{"compound": "Rh(CH₃)(PF₃)₂* → Rh(PF₃)₂* + CH₃* on Rh(100)", "method": "rev-vdW-DF2", "remark": "this method missed its lab check; a bond is so stretched that an adsorbate may be little more than its pieces; the barrier may be far too high, as the path may not begin at the reactant's lowest pose", "transition-state energy relative to the adsorbed reactant [eV]": 0.33}
{"compound": "CoH(PF₃)₄ on the Co/Si-terminated (110) surface of CoSi₂", "method": "detailed balance with unit sticking on r²SCAN+rVV10//rev-vdW-DF2", "remark": "the same calculation in rev-vdW-DF2 missed its lab check on binding energies", "lg(k_des/s⁻¹) at T = 200 °C": 11.3, "lg(k_des/s⁻¹) at T = 300 °C": 12.4, "lg(k_des/s⁻¹) at T = 400 °C": 13.0}
{"compound": "molybdenum silicide MoSi₂", "space_group": "I4/mmm", "system": "decohesion at a (001) layer of rhenium atoms substituting for molybdenum, C11b structure with 2.44 Re atoms per nm² (equivalently 1 per 4 2D primitive cells), neutral cell, separation between planes 1.33 Å apart, both cleavage faces terminated by Si", "method": "DFT (r2SCAN)", "rigid-body separation energy E_sep at a crack opening of 2.2 Å [J/m²]": 4.632, "rigid separation energy in the large-separation limit [J/m²]": 4.971}
{"compound": "rutile SnO2", "space_group": "P42/mnm", "system": "Pd on Sn's site, net spin 0 μB at charge 0 and 1 μB at charge -1", "method": "DFT (r2SCAN)", "remark": "one charge would lose its carrier to a band; this method missed its lab check", "(0/-) defect level above the top of the valence band [eV]": 2.16, "(0/-) defect level below the bottom of the conduction band [eV]": -0.38}
{"compound": "amorphous In-Ga-Zn oxide (In:Ga:Zn = 1:4:1)", "system": "O atom (neighbours Ga at 1.82 Å (which has 3 O), Ga at 1.86 Å (5 O), Zn at 2.02 Å (5 O); 2.86 Å from the defect) at interstitial H (charge -1; as H on metal; nearest metals Ga at 1.6 Å, Zn at 1.8 Å, Ga at 2.8 Å, Ga at 2.9 Å and In at 3.1 Å)", "method": "HSE06 on r²SCAN geometries", "remark": "such values missed their lab check; a learned potential made the glass; usually not the lowest form at this charge; includes a lasting rearrangement of the glass; the sign means little, as η is near 1", "¹⁷O C_Q [MHz]": 5.32, "quadrupole asymmetry parameter η": 0.90}
{"compound": "OH-terminated amorphous Al₂O₃ (7.2 OH nm⁻²)", "system": "surface O atom (bonded to H and Al, and to Hf of the adsorbate; level with the adsorbate-free surface's top heavy atom) beside intact adsorbed Hf(OtBu)4, at a coverage of 0.45/nm²", "method": "r²SCAN+rVV10", "remark": "one small patch, and a learned potential made the glass; the surface is metastable, as it has a lower form; partly dissociated, with a bond stretched by over 18%; a bond of the surface opens", "O–H bond length [Å]": 0.96, "O–Al bond length [Å]": 1.75, "O–Hf bond length to the adsorbate [Å]": 2.33}
{"compound": "hydroxylated monoclinic HfO2(-111), with 2.3 terminal OH and 2.3 bridging OH per nm²", "system": "band of the C-H stretch of CH3 bonded to Al and Hf (the lower in wavenumber of 2 such; one mode per cell) at the reacting site after the step O-H* + AlMe3 → O-AlMe2* + CH4, 1.3 nm² cell", "method": "DFT (PBEsol)", "remark": "such values missed their lab check in r2SCAN+rVV10; the product may have lower forms", "ω_harm [cm-1]": 2879}
{"compound": "4H-SiC", "system": "Cl_{C}-Sc_{Si} pair, 4H polytype, charge -1, spin 1/2, on the hexagonal site of C and the quasi-cubic site of Si, about C1 symmetry, nucleus: Sc with 3 C at 2.06 to 2.14 Å and 1 Cl at 2.33 Å, part of the defect, 3.7 Å from the atom with the most spin", "method": "hybrid DFT (HSE06)", "remark": "transition-metal guests' couplings missed their lab check", "smallest-magnitude principal value of the ⁴⁵Sc hyperfine tensor [MHz]": 0.76, "intermediate-magnitude principal value of the ⁴⁵Sc hyperfine tensor [MHz]": -0.76, "largest-magnitude principal value of the ⁴⁵Sc hyperfine tensor [MHz]": -1.46, "core-polarization contribution to the ⁴⁵Sc isotropic hyperfine coupling constant [MHz]": -0.82}
{"compound": "HCOOH adsorbed on fluorinated bixbyite In2O3(111), with 3.4 bridging F per nm²", "system": "coverage 0.56 per nm², reacted: split into CHO2 (on In) and H (on O), 1 O-H bond opened", "method": "r²SCAN+rVV10", "remark": "not checked against measurements; other products may be lower", "reactive chemisorption energy, gas-phase reference (negative = exothermic) [eV]": -1.96}
{"compound": "a-SiO₂ (4.1 OH/nm²)", "system": "band of the O-H stretch of hydrogen-bonded OH bonded to Si (the 2nd highest in wavenumber of 3 such; one mode per cell) at the reacting site after the step O-H* + SiMe3(OMe) → O-SiMe2(OMe)* + CH4, cell covering 1.5 square nanometres", "method": "rev-vdW-DF2", "remark": "not checked against measurements; one small patch, and a learned potential made the glass; the product may have lower forms", "integrated IR absorption intensity per cell, polarised along the surface normal [km/mol]": 0.8}
{"compound": "gaseous Cu(CO)", "system": "name: carbonylcopper", "method": "r²SCAN-D4//ωB97X-D3(BJ)", "remark": "not checked against measurements; this method's vertical and adiabatic electronic energies are in an impossible order, so at least one is poor", "vertical electron affinity [eV]": 0.78}
{"compound": "Ru", "space_group": "P6₃/mmc", "system": "S randomly substituted for Ru, 12.0 defects per 100 lattice sites", "method": "DFT (PBEsol)", "remark": "many defects may have changed form on relaxing", "N(E_F) [states/(eV atom)]": 0.87}
{"compound": "amorphous InGaZnO₄ cooled from the melt at 270 K/ps", "system": "O atom (neighbours In at 2.03 Å (which has 5 O), In at 2.04 Å (5 O), In at 2.36 Å (6 O); 3.99 Å from the defect) at an O vacancy (charge 0; the missing O was bonded to 1 In, 1 Ga and 2 Zn; nearest metals In at 1.6 Å, Zn at 1.8 Å, Ga at 2.3 Å, Zn at 2.8 Å and Ga at 3.4 Å)", "method": "LAK with a full core hole on r²SCAN geometries", "remark": "such values missed their lab check; a learned potential made the glass", "defect-induced shift of the same atom's O K-edge onset [eV]": -0.13, "defect-induced shift of the same atom's O K-edge absorption centroid [eV]": 0.11}
{"compound": "bare Al(111)", "system": "surface Al atom (bonded to 9 Al, and to W of the adsorbate; 0.2 Å above the adsorbate-free surface's top heavy atom) beside the adsorbed product of the step W(CO)5* → W(CO)4* + CO* (earlier: W(CO)6 dissociates at its bond to CO), coverage 0.91 per nm²", "method": "r²SCAN+rVV10", "remark": "the product may have lower forms", "lower end of the Al–Al bond-length range [Å]": 2.81, "max. Al-Al bond distance [Å]": 2.99, "Al–W bond length to the adsorbate [Å]": 3.13}
{"compound": "hexagonal La2O3", "space_group": "P-3m1", "system": "Ge on La's site next to interstitial O, charge 0, spin 1/2, about C1 symmetry, nucleus: O with 1 Ge at 1.76 Å and 3 La at 2.55 to 3.11 Å, part of the defect, 2.19 Å from the atom with the most spin", "method": "hybrid DFT (HSE06)", "remark": "this charge is never the stable one", "principal component of A(¹⁷O) with the smallest absolute value [MHz]": -3.89, "¹⁷O A-tensor eigenvalue of intermediate magnitude [MHz]": -4.10, "oxygen-17 hyperfine interaction tensor eigenvalue farthest from zero [MHz]": -199, "core spin-polarisation contribution to A_iso(¹⁷O) [MHz]": 55.8}
{"compound": "HF + Si(OH)₃(SbH₂) → SiF(OH)₃ + SbH₃ (in water)", "system": "purely implicit solvation in pure water, undissociated molecules at 1 M", "method": "ωB97M-V/SMD//B3LYP-D4", "remark": "checked against only a few measurements; the continuum hydrates HF too weakly", "free-energy change ΔG from reactants to products at 25 °C [kJ/mol]": -131.2, "electronic energy change of the reaction [kJ/mol]": -120.9}
{"compound": "alpha-bismuth(III) selenide", "system": "iridium dopant on a bismuth site", "method": "r²SCAN+rVV10", "remark": "the spin is unsure", "unpaired-spin count for q = +1": 1, "unpaired-spin count for q = 0": 0.0, "Ir site-projected magnetic moment inside the PAW augmentation sphere, defect charge +1 [μB]": 0.28}
{"compound": "the second transition state in the aqueous cleavage of the Si-C bond of SiF3-C(SiH3)3 (a cluster model of SiC or SiCO) by F⁻", "system": "3 further explicit waters, etchant at 1 mol/L, associative path; at this point: Si-O forms", "method": "ωB97M-V/SMD//B3LYP-D4", "Wiberg bond index of the Si–C bond to the leaving group": 0.69, "partial charge on the central Si from IAO population analysis [e]": 1.93, "IAO atomic charge on the departing C atom [e]": -1.45, "Wiberg index of the developing Si···O bond": 0.07}
{"compound": "bare NiAl(110)", "system": "ordered monolayer of the carboxylic acid C13H10O2 (R-COOH → RCOO* + ½ H2, R = biphenyl-4-yl)", "method": "r²SCAN+rVV10 on rev-vdW-DF2 geometries", "remark": "not checked against measurements; a small difference, which magnifies errors", "reaction energy ΔE_r per molecule inserted into the monolayer (from 3.46 to 4.33 molecules/nm², negative if downhill) [eV]": -2.9}
{"compound": "α-quartz GeO₂", "system": "Si_{Ge}-Y_{Ge} pair, charge 0, spin 1/2, about C1 symmetry, nucleus: Ge with 4 O at 1.73 to 1.80 Å, 1.8 Å from the atom with the most spin", "method": "hybrid DFT (HSE06)", "remark": "a lower, rearranged state exists; the isotropic part lacks core polarization", "⁷³Ge Fermi contact hyperfine interaction [MHz]": 20.2, "⁷³Ge dipolar hyperfine constant T (A∥ = a_iso + 2T) [MHz]": 0.45}
{"compound": "zirconium silicide ZrSi₂", "space_group": "Cmcm", "system": "point defect Mn_{Si}, most favorable crystallographically distinct site, rich conditions limited only by the pure elements or spontaneous vacancies, no other intermetallics or compounds included", "method": "DFT (r2SCAN)", "remark": "not checked against measurements", "solution energy of Mn under Zr-rich conditions, relative to bulk Mn [eV]": -0.17, "solution energy of Mn under Si-rich conditions, relative to bulk Mn [eV]": 0.62}
{"compound": "reaction Ir(MeCp)(chd)* → Ir(MeCp)* + chd* on Ir(211) precovered with 7.7 O per nm²", "system": "1.82 nm² cell, chd: 1,3-cyclohexadiene", "method": "r²SCAN+rVV10//rev-vdW-DF2", "remark": "the same calculation in rev-vdW-DF2 missed its lab check on clean surfaces' barriers; an adsorbate's ring lies on the surface, and has nearly left its metal; an adsorbed state may be short-lived; the barrier may be far too high, as the path may not begin at the reactant's lowest pose; DFT didn't follow the whole path", "transition-state energy relative to the adsorbed reactant [eV]": 1.24}
{"compound": "N_i near the a-Al₂O₃/a-InGaZn₄O₇ interface", "system": "a-InGaZn₄O₇, 1.7 Å from interface 1, bonding 1 Al + 2 O (charge +3) / 1 O + 3 Zn (charge -1)", "method": "HISS", "remark": "one site in one model; not converged with the cell's size; its depth differs with its charge; the same calculation in HSE06 missed its lab check", "Hubbard U of the defect level, U_eff, with q = +2 as the middle charge state [eV]": 1.69, "Hubbard U of the defect level, U_eff, with q = +1 as the middle charge state [eV]": -0.82}
{"compound": "FSG dielectric (SiOF) with [F] = 7 at.% (Si₃₆F₈O₆₈)", "system": "reaction Si-O + HBr → Si-Br + H-O of one molecule with one Si-O bond, single typical site: bond length 1.62 Å, Si under attack with 4 O neighbors, departing O with 2 Si neighbors and a bond angle of 150°", "method": "r²SCAN+rVV10", "remark": "the glass is a bond-switching model; rough, as the saddle's unstable mode wasn't resolved", "ΔZPE‡ relative to the separated gas molecule and glass host [eV]": 0.12}